crystal & symmetry & method & remark & calculated direct band gap [eV] \\
\hline
MgPbSe3Sn & P3m1, trigonal & HSE & - & 0.663 \\
Fe2GeHf & Fm-3m, cubic & GGA-PBEsol & doubtful: the gap is so narrow that the bands may be crossed or inverted & 0.118 \\